| formula | symmetry | case | functional | remark | substitution energy [eV] |
|---|---|---|---|---|---|
| hexagonal Sb₂Te | - | Sb-site P (site 2 of 3), 1/24 substitution | MACE-MPA-0 (machine-learned potential) | doubtful: it includes the strain energy of another functional's geometry | 0.9 |
| Mg2NF | I41/amd | P substituting for N, 1 in 10 | PBEsol | - | 2.4 |
| cinnabar-type mercury(II) selenide | - | Hg-site Bi, 1/12 substitution | MACE-MPA-0 (machine-learned potential) | - | -0.4 |
| orthorhombic Al₄PtRu₃ | Pmmm, No. 47 | Al-site Ge (next to 6 Al, 2 Pt and 6 Ru), 1/16 substitution | r²SCAN | - | 0.9 |
| tetragonal AuCu₃Pd₂ | P4/mmm, No. 123 | Pd-site Pt, 1/8 substitution | PBEsol | - | 0.0 |
| rhombohedral BiBr₆InTl₂ | R3, No. 146 | Br-site I (site 2 of 2), 1/18 substitution | MS0 | doubtful: it includes the strain energy of another functional's geometry | 0.4 |
| rhombohedral Ir₄Zr₃ | R-3, No. 148 | Ir-site Mn (14-fold site), 1/16 substitution | OFR2 | doubtful: it includes the strain energy of another functional's geometry | 0.5 |
| MgV2O4 | I41/amd | Sb substituting for V, 1 in 8 | r²SCAN | doubtful: the reference from which the result counts may be unsound | 4.6 |
| tetragonal NbNiSi | P4/nmm, No. 129 | Si-site In, 1/8 substitution | PBEsol | - | 3.1 |
| tetragonal MnNi₃Zn₂ | P4/mmm, No. 123 | Zn-site Al, 1/8 substitution | PBEsol | - | -0.8 |
| tetragonal cobalt distannide | I4/mcm, No. 140 | Co-site Pd, 1/8 substitution | SOGGA11 | doubtful: it includes the strain energy of another functional's geometry | -0.8 |
| tetragonal Bi₂Ga₂Sn | I4/mmm, No. 139 | Sn-site Ge, 1/5 substitution | LDA | doubtful: it includes the strain energy of another functional's geometry | 0.3 |
| hexagonal LaPdSi | P6₃/mmc, No. 194 | Si-site Al, 1/8 substitution | PET-OMAD-S (machine-learned potential) | - | 0.7 |
| monoclinic ordered In₀.₄Al₀.₆P₀.₄As₀.₆ | Cm, No. 8 | Al-site Be (next to 1 As and 3 P), 1/15 substitution | PET-OMat-S (machine-learned potential) | - | 0.9 |
| trigonal InLaZn | P31m, No. 157 | Zn-site Ga (next to 3 In and 6 La), 1/9 substitution | PBEsol | - | -0.5 |
| trigonal ordered Sc₀.₃₇₅In₀.₃₇₅Al₀.₂₅N | P3m1, No. 156 | Al-site Zn (site 2 of 2), 1/4 substitution | PBEsol | - | 4.3 |
| rhombohedral C₂Hf₂N₃Zr₃ | R3m, No. 160 | C-site B (next to 3 Hf and 3 Zr), 1/8 substitution | HSE06 | doubtful | 1.2 |
| tetragonal Hf₂LaPd₉ | P4/mmm, No. 123 | Pd-site Pt (site 1 of 4), 1/18 substitution | PET-OMAD-S (machine-learned potential) | - | -0.1 |
| FeNi5P | P4/mmm | Mn substituting for Fe, 1 in 4 | PET-OMat-S (machine-learned potential) | - | -0.3 |
| monoclinic hafnium tritelluride | P2₁/m, No. 11 | Te-site S (site 1 of 3), 1/24 substitution | HSE06+D3(BJ) | doubtful: it includes the strain energy of another functional's geometry | -0.8 |
| rhombohedral PbS₂Sn | R-3m, No. 166 | Sn-site Sb, 1/7 substitution | PET-OMAD-S (machine-learned potential) | - | 0.8 |
| quaternary Heusler CoCrFeGa | - | Cr-site Mo, 1/8 substitution | PET-OMat-S (machine-learned potential) | - | -0.1 |
| RbGaSbH | P3m1 | Si substituting for Sb, 1 in 9 | LDA | doubtful: it includes the strain energy of another functional's geometry | 1.7 |
| cubic AuSbSn | F-43m, No. 216 | Sb-site Bi, 1/8 substitution | r²SCAN+SOC | - | 0.0 |